First-principles data

Compound, Symmetry, Method, Result
LaAuBi, P63/mmc, DFT (PBE), net magnetic moment 0.00 μB/atom
GaZr2C(0001) surface, P63/mmc, r²SCAN+rVV10, surface energy 2.21 J/m2